amorphous mixed oxide of indium, gallium and zinc in the atomic proportions 1:3:2, O atom (bonded to 2 Ga and 1 Zn; 3.60 Å from the defect) at an O vacancy (charge 0; the missing O was bonded to 1 Ga and 3 Zn; nearest metals Zn at 1.2 Å, Ga at 1.4 Å, Zn at 3.0 Å, Zn at 3.2 Å and Ga at 3.2 Å); LAK on r2SCAN geometries (remark: such values missed their lab check; a learned potential made the glass; includes a lasting rearrangement of the glass); quadrupole coupling C_Q of ¹⁷O: -3.93 MHz
amorphous In-Ga-O with In:Ga = 1:2, O atom (bonded to 3 Ga; 3.43 Å from the defect) at an O vacancy holding one H (charge -1; as H on metal; the missing O was bonded to 1 In and 3 Ga; nearest metals Ga at 1.7 Å, Ga at 1.9 Å, Ga at 2.2 Å, In at 2.5 Å and Ga at 3.4 Å); r2SCAN meta-GGA (remark: such values missed their lab check; a learned potential made the glass; it may ionize in a larger cell; metals trap two of the electrons, and in HSE06 such forms are almost never as stable as charge +1); quadrupole coupling C_Q of ¹⁷O: 4.10 MHz; field-gradient asymmetry η: 0.55